Calculated properties

At the DFT (PBEsol) level, hexagonal Ru2Ni (No. 194) shows a density of states within about 0.2 eV of the Fermi level of 1.133 states/eV per atom, a Drude plasma energy (mean over directions) of 6.635 eV, a Drude plasma energy (in the basal plane) of 6.802 eV, a Drude plasma energy (along c) of 6.287 eV, a resistivity times mean free path, ρλ (mean over directions) of 5.465 10⁻¹⁶ Ω m² and a resistivity times mean free path, ρλ (in the basal plane) of 5.488 10⁻¹⁶ Ω m². According to SCAN, monoclinic CdCrSi (No. 5) has a density of states within about 0.2 eV of the Fermi level of 0.525 states/eV per atom, a spin polarisation near the Fermi level of 5.90 % and a largest spin moment on one atom of 1.810 μB.